First-principles data

Cr2CuO8W (Cmmm) | r2SCAN+U | magnitude of the Cu spin magnetic moment with spin-orbit coupling: 0.76 μB | magnitude of the Cr spin magnetic moment with spin-orbit coupling: 1.90 μB | total spin magnetic moment with spin-orbit coupling: 3.00 μB per formula unit
Br4CeH2U (P-6m2) | r2SCAN+rVV10 | magnitude of the Ce spin magnetic moment with spin-orbit coupling: 0.92 μB | magnitude of the U spin magnetic moment with spin-orbit coupling: 2.19 μB